{"compound": "CaBe2Ge2-type GdIr₂Si₂", "method": "r²SCAN", "interband contribution to ε2 at 3 eV": 12, "interband contribution to ε2 at 5 eV": 8.6}
{"compound": "Ba₃Ag₂Al₇", "space_group": "R3̄m", "method": "r²SCAN", "interband contribution to ε2 at 0.5 eV": 67, "interband contribution to ε2 at 0.75 eV": 46, "interband contribution to ε2 at 1 eV": 32, "interband contribution to ε2 at 1.25 eV": 31, "interband contribution to ε2 at 1.5 eV": 27, "interband contribution to ε2 at 2 eV": 21}
{"compound": "Pd₈GaTe₂", "space_group": "C2/m", "method": "r²SCAN", "interband contribution to ε2 at 0.5 eV": 81, "interband contribution to ε2 at 0.75 eV": 46, "interband contribution to ε2 at 1 eV": 34, "interband contribution to ε2 at 1.25 eV": 27, "interband contribution to ε2 at 1.5 eV": 21, "interband contribution to ε2 at 2 eV": 17}
{"compound": "PuPd5", "space_group": "Cmmm", "method": "r²SCAN", "interband contribution to ε2 at 3 eV": 17, "interband contribution to ε2 at 5 eV": 9.5}
{"compound": "BaPt4Au8", "space_group": "I4/mmm", "method": "r²SCAN", "interband contribution to ε2 at 0.5 eV": 55, "interband contribution to ε2 at 0.75 eV": 53, "interband contribution to ε2 at 1 eV": 38, "interband contribution to ε2 at 1.25 eV": 24, "interband contribution to ε2 at 1.5 eV": 21, "interband contribution to ε2 at 2 eV": 15}
{"compound": "Sr2In3Sn", "space_group": "Cm", "method": "r²SCAN", "interband contribution to ε2 at 0.5 eV": 34, "interband contribution to ε2 at 0.75 eV": 34, "interband contribution to ε2 at 1 eV": 30, "interband contribution to ε2 at 1.25 eV": 29, "interband contribution to ε2 at 1.5 eV": 26, "interband contribution to ε2 at 2 eV": 28}
{"compound": "TaCoIrCu", "space_group": "F4̄3m", "method": "r²SCAN", "interband contribution to ε2 at 0.5 eV": 62, "interband contribution to ε2 at 0.75 eV": 45, "interband contribution to ε2 at 1 eV": 33, "interband contribution to ε2 at 1.25 eV": 29, "interband contribution to ε2 at 1.5 eV": 30, "interband contribution to ε2 at 2 eV": 22}
{"compound": "MgAg4", "space_group": "I4/m", "method": "r²SCAN", "interband contribution to ε2 at 3 eV": 4.7, "interband contribution to ε2 at 5 eV": 3.6}
{"compound": "RuCu₂Al₃", "space_group": "P4/mmm", "method": "r²SCAN", "interband contribution to ε2 at 0.5 eV": 42, "interband contribution to ε2 at 0.75 eV": 29, "interband contribution to ε2 at 1 eV": 27, "interband contribution to ε2 at 1.25 eV": 25, "interband contribution to ε2 at 1.5 eV": 20, "interband contribution to ε2 at 2 eV": 17}
{"compound": "HfZrCTe", "space_group": "P6₃mc", "method": "r²SCAN", "interband contribution to ε2 at 3 eV": 9.3, "interband contribution to ε2 at 5 eV": 13}
{"compound": "AgZn₄Ga₄", "space_group": "I4/mmm", "method": "r²SCAN", "interband contribution to ε2 at 3 eV": 6.6, "interband contribution to ε2 at 5 eV": 1.5}
{"compound": "Ag₂GaAl₂", "space_group": "R3̄m", "method": "r²SCAN", "interband contribution to ε2 at 3 eV": 11, "interband contribution to ε2 at 5 eV": 2.4}
{"compound": "Au2MnSn", "space_group": "P4/mmm", "method": "r²SCAN", "interband contribution to ε2 at 3 eV": 12, "interband contribution to ε2 at 5 eV": 5.7}
{"compound": "Y₂AlSn₂", "space_group": "P4/mbm", "method": "r²SCAN", "interband contribution to ε2 at 3 eV": 15, "interband contribution to ε2 at 5 eV": 7.1}
{"compound": "La2HfIr4Ge3", "space_group": "P-4m2", "method": "r²SCAN", "interband contribution to ε2 at 0.5 eV": 39, "interband contribution to ε2 at 0.75 eV": 32, "interband contribution to ε2 at 1 eV": 27, "interband contribution to ε2 at 1.25 eV": 18, "interband contribution to ε2 at 1.5 eV": 17, "interband contribution to ε2 at 2 eV": 14}
{"compound": "HfRhAu₂", "space_group": "Pmmn", "method": "r²SCAN", "interband contribution to ε2 at 3 eV": 19, "interband contribution to ε2 at 5 eV": 10}
{"compound": "LaPd₂Au", "space_group": "P4/mmm", "method": "r²SCAN", "interband contribution to ε2 at 0.5 eV": 17, "interband contribution to ε2 at 0.75 eV": 25, "interband contribution to ε2 at 1 eV": 33, "interband contribution to ε2 at 1.25 eV": 33, "interband contribution to ε2 at 1.5 eV": 25, "interband contribution to ε2 at 2 eV": 17}
{"compound": "BaAu₄In₃", "space_group": "P4/mmm", "method": "r²SCAN", "interband contribution to ε2 at 3 eV": 4.6, "interband contribution to ε2 at 5 eV": 4.7}
{"compound": "Ti₆Ir₅Zn", "space_group": "C2/m", "method": "r²SCAN", "interband contribution to ε2 at 3 eV": 23, "interband contribution to ε2 at 5 eV": 14}
{"compound": "Mg6NiRh2", "space_group": "P42/mnm", "method": "r²SCAN", "interband contribution to ε2 at 0.5 eV": 80, "interband contribution to ε2 at 0.75 eV": 45, "interband contribution to ε2 at 1 eV": 25, "interband contribution to ε2 at 1.25 eV": 17, "interband contribution to ε2 at 1.5 eV": 15, "interband contribution to ε2 at 2 eV": 12}
{"compound": "Mg₂Pt₃Zn₂", "space_group": "C2/m", "method": "r²SCAN", "interband contribution to ε2 at 3 eV": 8.4, "interband contribution to ε2 at 5 eV": 5.0}
{"compound": "ScNbZn₆", "space_group": "P4/mmm", "method": "r²SCAN", "interband contribution to ε2 at 0.5 eV": 80, "interband contribution to ε2 at 0.75 eV": 57, "interband contribution to ε2 at 1 eV": 32, "interband contribution to ε2 at 1.25 eV": 29, "interband contribution to ε2 at 1.5 eV": 25, "interband contribution to ε2 at 2 eV": 13}
{"compound": "MgRh₄Sn₃", "space_group": "I4/mmm", "method": "r²SCAN", "interband contribution to ε2 at 3 eV": 11, "interband contribution to ε2 at 5 eV": 7.6}
{"compound": "Pd4Au5Ga", "space_group": "C2/m", "method": "r²SCAN", "interband contribution to ε2 at 3 eV": 9.6, "interband contribution to ε2 at 5 eV": 5.5}